Calculated properties

HISS predicts that hexagonal Al3Ti4 (space group P6/mmm) has a bulk modulus of 129 GPa. DFT (PBEsol) gives rhombohedral Zn4SSeTe2 (space group R3m) a bulk modulus of 58 GPa.